DFT results

According to PET-MAD-S 1.6+D3(BJ) (machine-learned potential), Bi₂Te₂O₇ in #12 (+1% uniaxial strain along [100]) has a mean atomic volume of 16 Å³/atom. At the HSE12s level, HfZrS4 in C2/m (-3% uniaxial strain along [010]) shows a calculated VBM–CBM gap of 1.4 eV.